First-principles data

H interstitial in the interfacial region of Al2O3 on In-terminated (001) InP (1.5 Å into the InP from interface 2, the lower cation-terminated (001) face of InP against Al2O3, bonded to 1 P at charge +1, bonded to 2 In at charge -1) was studied in HSE06 (remark: one site in one model; one charge is only metastable; this method missed its lab check), where its defect transition level above the valence band of InP for charge 0 → +1, without lattice relaxation after the transition equals 1.26 eV, its relaxation energy after the vertical transition from charge 0 to +1 equals 0.51 eV and its mass-weighted distortion ΔQ (+1/0) equals 5.3 amu^½ Å. Within PBEsol with a finer k-mesh on r²SCAN+rVV10 geometries, a short-circuited W(110)/Hf0.5Zr0.5O2(001)/W(110) capacitor with a polar Pca2_1 film (thickness 8 cation layers, ordered alloy, in-plane biaxial strain +2%, bcc-W strained to the film's lattice, single domain, abrupt interfaces, cubic fluorite as the polarization reference) (remark: the same calculation in HSE06 missed its lab check) is found to have a φBn at the interface where P points from the film into the electrode of 1.78 eV. Within RPBE on rescaled r²SCAN geometries, a free-standing wire, 1.03 nm across and running along [10-10], of Al3Pt2 (No. 164) (38 atoms per unit cell, composition Al22Pt16) (remark: this method missed its lab check on elements' work functions) is found to have a Φ of 4.46 eV. Within HISS + one-dimensional multiphonon theory with HSE06 coupling, a fluorine dopant on an oxygen site in sinoite (disilicon dinitride oxide) (μ_tot(q = 0) = 1 μB, μ_tot(q = -1) = 0 μB, q = -1 in a metastable atomic configuration) (remark: one charge is never the lowest (negative U); such values missed their lab check badly, and real capture can be far faster) is found to have a direct MPE electron capture cross section at 300 K (initial charge 0) of 7.4e-15 cm². SrZrO3 in the perovskite structure with 1 vacant Zr site and 2 vacant O sites for every 8 formula units (minimum-energy configuration among those examined, symmetry P1, at zero applied stress) was studied in r²SCAN+rVV10 (remark: not checked against measurements; the perovskite cell is partly reconstructed), where its effective coordination number (ECoN) of Zr equals 5.4, its maximum atomic displacement of Zr relative to its ideal position equals 0.96 Å and its maximum atomic displacement of O relative to its ideal position equals 2.07 Å. Within r²SCAN+rVV10, single Pb atom on S-deficient freestanding monolayer 1T-PtS2, with a closest pair of S atoms removed from the top and bottom surfaces (remark: this method missed its lab check; the empty opening is metastable) is found to have a relative energy of the deepest site (zero: adatom on pristine sheet) of -2.39 eV and an energy relative to an adatom on the pristine sheet at the transition state for passing through of -0.38 eV. Within r²SCAN, a Ga atom (bonded to 5 O at 1.80 to 2.29 Å) in amorphous Ga-Zn oxide (Ga:Zn = 5:1) (defect-free, quenched sample 3) (remark: such values missed their lab check; a learned potential made the glass) is found to have a ⁷¹Ga quadrupolar coupling constant C_Q of 27.5 MHz and an asymmetry ηQ of the quadrupole coupling tensor of 0.06. Within r²SCAN+rVV10//rev-vdW-DF2, the reaction SiH(CH3)3* → Si(CH3)3* + H* on Ni(111) (remark: the same calculation in rev-vdW-DF2 missed its lab check; the path may rise further; it probably has a faster way to split; only an estimate, as no saddle converged) is found to have a forward barrier Ea,fwd, referenced to the adsorbed reactant of 0.19 eV and an ETS relative to the gas-phase reactant of -0.29 eV. the Sn-substituted Σ5 (310)[001] STGB (Ru site) of CsCl-type RuAl (solute coverage of 1.18 nm⁻²) was studied in r²SCAN (remark: not checked against measurements), where its segregation energy at the most favorable site relative to the corresponding bulk RuAl site, negative if segregating equals -0.87 eV. Iridium in an interstitial position in low quartz (silica) (defect charge of +3) was studied in r²SCAN, where its net Bader charge of one oxygen atom located 3.7 Å from the centre of the defect equals -1.61 e. Within r²SCAN, a platinum dopant on a tantalum site in ferroelectric lithium tantalate (No. 161) is found to have a minimum Pt–O interatomic distance in charge state 0 of 1.96 Å, an off-centre displacement of the Pt atom at charge 0 of 0.10 Å, a minimum Pt–O interatomic distance in charge state -1 of 2.01 Å, an off-centre displacement of the Pt atom at charge -1 of 0.11 Å, a minimum Pt–O interatomic distance in charge state -2 of 2.03 Å and an off-centre displacement of the Pt atom at charge -2 of 0.09 Å. The band of the O-H stretch of hydrogen-bonded OH bonded to two Al and Ti (the lower in wavenumber of 2 such; one mode per cell) at the reacting site after the step O-SiMe3* + TiCl4 → O-TiCl3* + SiMe3Cl (earlier: SiMe3(NMe2) binds at O-H and loses NMe2 as HNMe2) on hydroxylated α-Al2O3(0001) surface with 15.3 bridging OH groups per nm² (1.4 nm² per periodic cell) was studied in GGA-PBEsol (remark: not checked against measurements; the product may have lower forms; rough, from few k-points), where its IR band intensity per simulation cell (sum over both field directions parallel to the surface) equals 1100 km/mol. Within ωB97M-V/SMD//B3LYP-D4 with no outer waters, aqueous [Co(C2H7O7P2)(H2O)4]²⁺ (octahedral, singlet, ligand bound by 2 phosphoryl O, protonated at alcohol O and phosphoryl O ×3; ligand, in any protonation state: 1-hydroxyethane-1,1-diphosphonate) is found to have a Co charge in Knizia's intrinsic atomic orbital scheme of 1.51 e, a net IAO charge of the 1-hydroxyethane-1,1-diphosphonate ligand of -0.34 e, a mean q_IAO per H₂O ligand of 0.21 e and a most positive IAO partial charge among the hydrogen atoms of 0.460 e. An In atom (bonded to 5 O; 2.70 Å from the defect) at an O vacancy (charge +2; the missing O was bonded to 4 In; nearest metals In at 2.1 Å, In at 2.2 Å, In at 2.5 Å, In at 2.7 Å and In at 3.0 Å) in amorphous phase of In-Ga-Zn-O with 10:1:1 cation stoichiometry was studied in r²SCAN (remark: not checked against measurements; a learned potential made the glass; includes a lasting rearrangement of the glass; without the cell's charged background, about 0.2 eV higher per unit of positive charge; with the core hole its sign may differ), where its initial-state ΔBE(In 1s) vs. the In mean in the defect-free film equals -0.12 eV and its initial-state In 1s core-level binding energy shift relative to the same atom in the defect-free structure equals -0.22 eV. Within PBEsol on HSE06 geometries, a defect pair of a fluorine dopant on an oxygen site and a tungsten dopant on a hafnium site in ordered Hf0.5Zr0.5O2 (No. 7) (polar orthorhombic phase, Hf and Zr in alternate (001) planes, charge -1, spin 1, on the O site with 2 Hf and 1 Zr at a mean 2.11 Å, about C1 symmetry, nucleus: Zr with 7 O at 2.04 to 2.28 Å, 3.39 Å from the atom with the most spin) (remark: not checked against measurements) is found to have a ⁹¹Zr quadrupole coupling constant CQ of 17.2 MHz. B segregant at the Ta-terminated Cu(111)/WC-type TaN(0001) coincidence interface (one solute atom per 0.66 nm², with TaN strained -0.6% and -0.6% to fit a 4:3 surface-cell match at 30° rotation) was studied in RPBE (remark: not checked against measurements; an idealized interface, with no sites tried inside the TaN), where its E_seg,min (from a bulk Cu interstitial site, negative if bound) equals -1.42 eV. A defect pair of a fluorine dopant on an oxygen site and a missing titanium atom in rutile titanium dioxide (defect charge of -3) was studied in r²SCAN, where its net Bader charge of one oxygen atom located 3.2 Å from the centre of the defect equals -1.02 e, its average partial charge from Bader analysis of 3 titanium atoms 3.3 Å away from the defect center equals 2.30 e, its average partial charge from Bader analysis of 2 oxygen atoms 3.6 Å away from the defect center equals -1.18 e, its net Bader charge of one titanium atom located 3.7 Å from the centre of the defect equals 2.31 e, its net Bader charge of one oxygen atom located 3.7 Å from the centre of the defect equals -1.18 e and its net Bader charge of one titanium atom located 3.9 Å from the centre of the defect equals 2.30 e. The recoil ejection of Al(NH2) from the surface of AlN(0001) terminated by NH2 on 75 % and NH3 on 25 % of the top-layer Al atoms (1.00 nm² cell, 0 K, one simulation of a 13.92 eV kick along the outward normal to the whole Al(NH2) unit, which is anchored by 3 Al-N bonds and whose Al sits 2.42 Å below the top atom) was studied in r²SCAN molecular dynamics (remark: may be off, as the trajectory didn't conserve energy well), where its potential energy gain after 372.81 fs equals 11.17 eV and its potential energy gain after 416.59 fs equals 11.54 eV. C on O's site next to Mg on Hf's site in HfO2 (Pca21) (charge -1, at a 3-fold site of O, C1 symmetry) was studied in HSE06 at r²SCAN's lattice, where its C–O bond length at the defect equals 1.416 Å. Within r²SCAN+rVV10, a C atom (bonded to 3 H and Ga, and to Ta of the surface; one of 2 alike) of intact adsorbed GaMe3 on clean, distorted cubic TaN(100) surface (at a coverage of 0.65/nm²) (remark: the thin slab distorts; the surface is metastable, as it has a lower form) is found to have a shortest C-H bond distance of 1.09 Å, a largest bond length d(C–H) of 1.10 Å, a d_C-Ga of 2.04 Å, a d(C–Ta_surf) of 2.61 Å and a Δz above the uppermost heavy atom of the adsorbate-free surface of 1.9 Å. The etch step (*Ge)2(*SiH)Ge• + SF4(g) → (*Ge)2(*SiH)GeF + SF3(g) (the dangling bond taking F from SF4) on (2×1)-reconstructed Si0.5Ge0.5(100) surface with each dimer atom terminated by one hydrogen atom (A_cell = 1.22 nm²) was studied in r²SCAN+rVV10 (remark: one random arrangement of the alloy), where its change in surface-normal dipole per cell at the TS vs. the pre-reaction surface (outward positive) equals -0.46 e Å, its transition-state Hirshfeld charge of the reacting germanium atom equals 0.10 e, its transition-state Hirshfeld charge of the reacting sulfur atom equals 0.41 e and its transition-state Hirshfeld charge of the reacting fluorine atom equals -0.19 e. Within HSE06 + one-dimensional multiphonon theory, a defect pair of a gallium dopant on a zinc site and a missing zinc atom in wurtzite zinc oxide (total magnetic moment 2 μB for q = +1 and 1 μB for q = 0) (remark: the carrier changes its orbital on the way; near or past the s-wave limit, so it only shows fast capture; such values missed their lab check badly, and real capture can be far faster) is found to have a hole-capture cross section of the 0 charge state at 300 K, direct multiphonon process of 2.9e-14 cm², a hole-capture cross section of the 0 charge state at 150 K, direct multiphonon process of 4.4e-14 cm², a hole-capture cross section of the 0 charge state at 450 K, direct multiphonon process of 2.1e-14 cm², a nonradiative hole capture coefficient at 300 K, direct multiphonon emission, for a centre initially in charge state 0 of 2.6e-07 cm³/s and an Ea(σp) near 300 K, q = 0 before capture of -0.02 eV. Within rev-vdW-DF2 on r²SCAN+rVV10 geometries, the reaction Si-H + HCl → Si-Cl + H2 of one molecule with one Si-H bond in hydrogenated amorphous silicon carbonitride (a-SiCN:H, 21 at.% H, Si46N32C26H28 cell) (for cleavage of one typical Si–H bond of length 1.49 Å, Si center bound to 1 H, 1 N and 2 C, departing H bound to 1 Si) (remark: not checked against measurements; the glass is a bond-switching model; other bonds change too; this glass's gap and easiest reactions may be those of defects) is found to have a pre-reactive complex energy relative to the separated reactants (free molecule and empty glass) of 0.65 eV. Within r²SCAN on HSE06 geometries, a defect pair of a lithium dopant on a gallium site and hydrogen in an interstitial position in β-gallium oxide (charge +1, spin 1, on the Ga site with 4 O at a mean 1.84 Å, about Cs symmetry, nucleus: O with 1 Li at 1.88 Å and 2 Ga at 1.89 to 2.00 Å, with the most spin, mean of 2 alike) is found to have a ¹⁷O quadrupolar coupling constant CQ of -10.4 MHz and a spin density integrated over the atom's Voronoi cell of 0.724 electrons. SiI/Mo3Si(110) (Si-terminated, Si precoverage 17.7 nm⁻²) (slab cell with a surface area of 1.35 nm²) was studied in optB88-vdW//rev-vdW-DF2 (remark: the same calculation in rev-vdW-DF2 missed its lab check on clean surfaces; the surface itself rearranges; the search may have missed a lower arrangement of the layer), where its formation energy E_f with respect to gaseous SiH4, HI and H2 equals -1.50 eV and its ΔΔE_ads vs. clean surface (positive = weaker binding) equals 0.02 eV. COOH* on Al-terminated NiAl(100) was studied in rev-vdW-DF2 (remark: this method missed its lab check), where its formation energy E_f with respect to gaseous H2O, CH4 and H2 equals 0.36 eV. Within r²SCAN, a palladium dopant on a titanium site in tetragonal lead titanate (No. 99) (remark: the spin is unsure) is found to have a no. of unpaired e⁻ (charge 0) of 0.0, a no. of unpaired e⁻ (charge -1) of 1, a no. of unpaired e⁻ (charge -2) of 0.0, a no. of unpaired e⁻ (charge -4) of 0.0 and a local magnetic moment on the Pd atom in charge state -1, within its PAW sphere of 0.55 μ_B. The reaction HCl(g) → HCl(surface, split or whole) on rearranged m-ZrO2(001) slab with HCl adsorbed on the bare surface at an areal density of 5.6 nm⁻² (1.07 nm² slab cell) was studied in r²SCAN+rVV10 (remark: not checked against measurements; a rebuilt layer, which a real surface needn't reach), where its cumulative average reaction energy up to this coverage, starting from zero equals -1.76 eV and its mean energy change of the reaction on going from 2.8 nm⁻² to this coverage equals -1.33 eV. Within DD-r²SCAN, interstitial indium (In_i) diffusion in cubic aluminum arsenide (path: the lowest for long-range travel, charge +1) (remark: a rival form or path lies close; not checked against measurements) is found to have a ΔVm (> 0 if the migration barrier rises under compression) of -0.6 Å3, a biaxial strain sensitivity of the activation energy for migration, (001) plane, tension positive, signed minimum over orientations of -8 meV/%, a biaxial strain sensitivity of the activation energy for migration, (001) plane, tension positive, signed maximum over orientations of 25 meV/%, a min. dE_m/dε over orientations (uniaxial stress ∥ [110], tensile ε > 0) of -33 meV/% and a (∂Em/∂ε)_max over orientations, uniaxial stress along [110], tension positive of 45 meV/%. the aqueous cleavage of the Si-Cl bond of Si(SiH3)3-Cl (a cluster model of silicon after a halogen's etch) by HF2⁻ (6 further explicit waters, etchant at 1 mol/L, associative path) was studied in LC-ωPBE-D3(BJ)/SMD//B3LYP-D4 (remark: this method missed its lab check), where its relative Gibbs energy of the pre-reactive complex (25 °C, separated reactants as zero) equals 24.4 kJ mol⁻¹, its relative Gibbs energy of the intermediate adduct (25 °C, separated reactants taken as zero) equals 4.5 kJ mol⁻¹ and its Gibbs free energy change from the separated reactants to the product complex at 25 °C equals -14.0 kJ mol⁻¹. Within HSE06, a molybdenum dopant on a germanium site in rutile germanium dioxide (No. 136) (charge 0, spin 1, about D2h symmetry, nucleus: Ge with 6 O at 1.86 to 1.92 Å, 2.92 Å from the atom with the most spin, mean of 2 alike) is found to have a ⁷³Ge quadrupolar coupling constant of -22.2 MHz, an asymmetry of the EFG tensor of 0.56, a spin density integrated over the atom's Voronoi cell of 0.013 electrons, an integrated s spin density inside the atomic PAW sphere of 0.011 electrons, a Np↑ − Np↓ in the atom's PAW sphere of 0.004 electrons and a d-orbital spin population in the atom's PAW sphere of 0.001 electrons. MoO2F2 adsorbed on Mo(110) precovered with 10.7 Si per nm² (1.12 nm² cell) was studied in r²SCAN+rVV10//rev-vdW-DF2 (remark: the same calculation in rev-vdW-DF2 missed its lab check on clean surfaces; the surface itself rearranges; an adsorbed state may be short-lived; it may split as it lands), where its ΔΔE_ads vs. clean surface (positive = weaker binding) equals 1.60 eV.